Computed values

Within r2SCAN meta-GGA, YHfZrPt2AuSb4 in I212121 is found to have a ΔE$_{f}$ of -0.83 eV per atom.
Within r2SCAN+rVV10, Cs$_{4}$Te$_{3}$SeS$_{2}$ in P1, no. 1 is found to have a ΔE$_{f}$ of -1.00 eV per atom.
Within r2SCAN meta-GGA, SnNb3O8 in Pmmm is found to have a ΔE$_{f}$ of -2.51 eV per atom.
Within vdW-DF-cx, TaOBr2 in C2/m is found to have a ΔE$_{f}$ of -1.63 eV per atom.
VCrMn2Fe2Ge2 in R3m was studied in revTPSS, where its ΔE$_{f}$ equals -0.27 eV per atom.
Within rev-vdW-DF2, Li3SnGe2 in I41/a is found to have a ΔE$_{f}$ of -0.29 eV per atom.
Within r2SCAN meta-GGA, Cr2AlB2 in Cmmm is found to have a ΔE$_{f}$ of -0.39 eV per atom.
Tl$_{4}$Si$_{2}$Te$_{5}$Se in P$\bar{1}$, no. 2 was studied in r2SCAN+rVV10, where its ΔE$_{f}$ equals -0.30 eV per atom.